Computed values

Calculations on a free-standing (100) film of 6 cation layers cut from body-centred tetragonal (P42/mnm) GaN (indexed on a 5.5 × 5.5 × 3.2 Å cell, 2×1 cell, with 4 H2O taken up on each face per 35 Å² cell) with PBEsol on r2SCAN+rVV10 geometries (remark: not checked against measurements) yield an energy relative to the bulk wurtzite (P63mc) phase and free H2O at 0 K of -115.8 meV per cation and an energy of the crystal that it was cut from relative to the bulk wurtzite (P63mc) phase of 114.1 meV per cation.